[DD-PBE0 on HSE06 geometries] gallium nitride, gallium antisite on the nitrogen site, charge +1, spin 3/2, about C3v symmetry, nucleus: Ga with 3 N at 1.92 Å and 1 Ga at 2.33 Å, 2.33 Å from the atom with the most spin, mean of 3 alike: ⁶⁹Ga quadrupolar coupling constant C_Q = 32.2 MHz, spin-up minus spin-down electron count in the atom's Voronoi cell = 0.207 electrons
[DFT-HSE06] beta-gallium oxide, substitutional copper impurity at the gallium site, charge 0, spin 1, on the Ga site with 6 O at a mean 2.00 Å, about Cs symmetry, nucleus: Ga with 4 O at 1.83 to 1.87 Å, 3.28 Å from the atom with the most spin: ⁶⁹Ga quadrupolar coupling constant C_Q = 15.5 MHz, electric field gradient asymmetry parameter = 0.85, spin-up minus spin-down electron count in the atom's Voronoi cell = 0.000 electrons, s-orbital spin population in the atom's PAW sphere = -0.001 electrons, p-orbital spin population in the atom's PAW sphere = -0.001 electrons, d-projected spin magnetization within the atom's PAW sphere = 0.002 electrons